Simulation summary

DFT (LDA) gives a Lu dopant on a La site (site 2 of 2) in La3Pt2Ge4 in C2/m (dopant: Lu, 16.7%) a density of states within about 0.4 eV of the Fermi energy of 0.535 states/eV per atom.